First-principles data

Crystal; Space group; Method; Result
BiInTeO6; P-31c, #163; r2SCAN shifted to the HSE06 gap + SOC; "long-wavelength index of refraction 2.16; ion-clamped dielectric constant 4.68; n(589 nm) 2.26; birefringence Δn at long wavelengths 0.025; 589 nm birefringence 0.018; Abbe number 15"
PaTiI6; P-31m, #162; r2SCAN+U+rVV10 shifted to the HSE06 gap; "long-wavelength index of refraction 2.12; ion-clamped dielectric constant 4.50; n(589 nm) 2.38; birefringence Δn at long wavelengths 0.176; 589 nm birefringence 0.634; direct absorption onset at α = 1 μm⁻¹ 2.12 eV"
Na2BiCrF8; Cmmm, #65; r2SCAN+U shifted to the HSE06 gap; "long-wavelength index of refraction 1.53; ion-clamped dielectric constant 2.35; n(589 nm) 1.55; birefringence Δn at long wavelengths 0.067; 589 nm birefringence 0.069; Abbe number 49"
SrBi2Se4; Cmcm, #63; r2SCAN+rVV10 shifted to the HSE06 gap; "long-wavelength index of refraction 3.54; ion-clamped dielectric constant 12.5; n(589 nm) 4.68; birefringence Δn at long wavelengths 0.291; 589 nm birefringence 1.035; direct absorption onset at α = 1 μm⁻¹ 1.47 eV"
PbHCl3; P-1, #2; r2SCAN shifted to the HSE06 gap + SOC; "long-wavelength index of refraction 1.93; ion-clamped dielectric constant 3.73; n(589 nm) 2.00; birefringence Δn at long wavelengths 0.139; 589 nm birefringence 0.155; Abbe number 19"
Mn2Fe3Nb(PO4)6; R3, #146; r2SCAN+U shifted to the HSE06 gap; "long-wavelength index of refraction 1.80; ion-clamped dielectric constant 3.24; n(589 nm) 1.85; birefringence Δn at long wavelengths 0.025; 589 nm birefringence 0.024; Abbe number 20"
Cs2K4Cu2O5; C2/m; r2SCAN shifted to the HSE06 gap; "long-wavelength index of refraction 1.87; ion-clamped dielectric constant 3.51; n(589 nm) 1.98; birefringence Δn at long wavelengths 0.378; 589 nm birefringence 0.550; Abbe number 8.9"
LaHIBr; R3m, #160; r2SCAN+rVV10 shifted to the HSE06 gap; "long-wavelength index of refraction 2.13; ion-clamped dielectric constant 4.54; n(589 nm) 2.21; birefringence Δn at long wavelengths 0.046; 589 nm birefringence 0.056; Abbe number 21"
BiMgS2Br; C2/m, #12; r2SCAN shifted to the HSE06 gap + SOC; "long-wavelength index of refraction 2.65; ion-clamped dielectric constant 7.01; n(589 nm) 2.95; birefringence Δn at long wavelengths 0.277; 589 nm birefringence 0.457; direct absorption onset at α = 1 μm⁻¹ 2.57 eV"
Ca2TiReO6; P21/m, #11; r2SCAN+U shifted to the HSE06 gap; "long-wavelength index of refraction 2.58; ion-clamped dielectric constant 6.66; n(589 nm) 3.14; birefringence Δn at long wavelengths 0.136; 589 nm birefringence 0.298; direct absorption onset at α = 1 μm⁻¹ 2.46 eV"
Ba2CaCl6; Immm, #71; r2SCAN+rVV10 shifted to the HSE06 gap; "long-wavelength index of refraction 1.71; ion-clamped dielectric constant 2.94; n(589 nm) 1.74; birefringence Δn at long wavelengths 0.006; 589 nm birefringence 0.006; Abbe number 47"
Nb4O5; P42/nmc, #137; r2SCAN shifted to the HSE06 gap; "long-wavelength index of refraction 4.00; ion-clamped dielectric constant 16.0; n(589 nm) 3.89; birefringence Δn at long wavelengths 0.582; 589 nm birefringence 0.251; direct absorption onset at α = 1 μm⁻¹ 0.95 eV"